crystal	space group	functional	energy of formation [eV/atom]
CdAuLu	P6̄2m, no. 189	r²SCAN	-0.7